DFT results

C10H6Cl2N2O4 [No. 2], (001) biaxial strain, ε = +2%
functional: r²SCAN+D3(BJ)
d_max from Cl to its first coordination shell: 1.724 Å

C14H30Cl2N4O8 [No. 1], under 1 GPa pressure
functional: rVV10
d_max from Cl to its first coordination shell: 1.496 Å
relative volume change: -4.568 %